With r2SCAN+rVV10, we obtain for anatase TiO2:Zn,Sb (2 Zn and 4 Sb at Ti sites, 12-formula-unit cell) (lowest arrangement found, stress-free, space group Cc) (remark: not checked against measurements) a ⟨Zn–X⟩ bond length of 2.077 angstrom, an effective co-ordination number of zinc of 5.9, a ⟨Ti–X⟩ bond length of 1.952 angstrom, an effective co-ordination number of titanium of 5.7, a ⟨Sb–X⟩ bond length of 1.966 angstrom and an effective co-ordination number of antimony of 6.